Computed values

wurtzite Al0.75Sc0.25N:Ti with 12.5% cation-site substitution and 4.17% of cation sites vacant for charge compensation, zero stress, one Al28Sc12Ti6N48 special quasirandom structure (SQS), single-domain by LDA (remark: not checked against measurements) -> elastic tensor component C11 296 GPa, elastic tensor component C12 176 GPa, elastic tensor component C13 147 GPa, elastic tensor component C33 108 GPa, elastic tensor component C44 124 GPa
gaseous GaCl3(SMe2)⁺, doublet, in loosely held pieces, cation of: trichloro(dimethyl sulfide)gallium by ωB97X-D3(BJ) -> ZPVE 2.196 eV